{"compound": "hydroxyl-terminated hexagonal La2O3(0001) with a surface OH density of 10.0 nm⁻²", "system": "reaction O-H* + Zr(NEtMe)4 → O-Zr(NEtMe)3* + HNEtMe (first ligand exchange), surface cell area 1.20 nm²", "method": "r2SCAN+rVV10", "remark": "crowded by its periodic images", "Bader net atomic charge on the reacting Zr atom, transition state [e]": 2.50, "Bader net atomic charge on the reacting N atom, transition state [e]": -1.21}
{"compound": "ZrO2(-111) (monoclinic phase, bare surface)", "system": "ligand transfer O* + BBr3 → O-BBr2* + Br*, which hands Br to a top Zr atom (originally bonded to 6 O), surface unit cell of 1.33 nm²", "method": "r2SCAN+rVV10", "remark": "the saddle covers only a later part of the step", "QTAIM charge of the reacting Zr atom in the transition state [e]": 2.66, "QTAIM charge of the reacting O atom in the transition state [e]": -1.55, "QTAIM charge of the reacting B atom in the transition state [e]": 1.90, "QTAIM charge of the reacting Br atom in the transition state [e]": -0.61}